{"formula": "hexagonal Cl3Gd", "case": "-1% uniaxial strain along [0001]", "xc": "DFT-PBEsol", "remark": "doubtful", "mh* (harmonic average over directions) [m_0]": 1.002}
{"formula": "scheelite GeHfO4", "case": "+4.5% shear strain between [100] and [001]", "xc": "DFT-PBEsol", "remark": "doubtful", "mh* (harmonic average over directions) [m_0]": 1.307}
{"formula": "HfO6Zr2", "sg": "Immm", "case": "at 4 GPa", "xc": "DFT-PBE", "remark": "doubtful", "mh* (harmonic average over directions) [m_0]": 0.715}
{"formula": "Ba2TiSnO6", "sg": "Fm-3m", "xc": "DFT-PBEsol", "remark": "doubtful", "mh* (harmonic average over directions) [m_0]": 1.098}